Simulation summary

O hopping along O-Si⁴⁺-O at a Si(110)/SiO2 interface, model H (around 10: Si-O-Si 122° and 120°)
functional: r2SCAN (CP2K, on a learned potential's structure)
energy change in the hop: 0.395 eV
migration barrier: 0.727 eV

Si⁰–Si²⁺–O pathway for silicon migration (entry 4, Si–Si distance of 2.37 Å and Si–O–Si angle of 126°) in model A of the interface between (001) silicon and SiO2
functional: PET-MAD (a learned potential)
energy change in the hop: -1.14 eV
migration barrier: 0.0438 eV

S hopping along O-Si⁴⁺-O at a Si(001)/SiO2 interface, model B (around 32: Si-O-Si 157° and 152°) at +6.0% strain
functional: PET-MAD (a learned potential)
energy change in the hop: 0.494 eV
migration barrier: 1.44 eV

Ga migration along Si²⁺-O-Si⁴⁺ at the Si(001)/SiO2 interface in charge state +1 (model B, across site 29, Si-O-Si angle 160°)
functional: PET-MAD (a learned potential)
energy change in the hop: 3.79 eV
migration barrier: 3.79 eV

carbon diffusion step along Si⁰–Si¹⁺–O in SiO2/Si(111) interface model A (entry 75, d(Si–Si) = 2.45 Å, ∠Si–O–Si = 151°) at strain ε = +6.0%
functional: PET-MAD (a learned potential)
energy change in the hop: 1.68 eV
migration barrier: 2.35 eV

B hopping along O-Si⁴⁺-O at a rough Si(001)/SiO2 interface (around 1: Si-O-Si 115° and 132°) at +0.4% strain
functional: PET-MAD (a learned potential)
energy change in the hop: 1.63 eV
migration barrier: 1.91 eV

Na migration along the Si⁰–Si²⁺–O path at the Si(001)/SiO2 interface under +4.0% strain (model A, entry 12, Si–Si distance 2.33 Å, Si–O–Si angle 138°)
functional: PET-MAD (a learned potential)
energy change in the hop: -1.89 eV
migration barrier: 0.651 eV

Ge migrating along the Si⁰–Si³⁺–O path at the Si(001)/SiO2 interface (model A, entry 1, Si–Si distance 2.39 Å, Si–O–Si angle 118°) under +6.0% strain
functional: PET-MAD (a learned potential)
energy change in the hop: 1.72 eV
migration barrier: 1.72 eV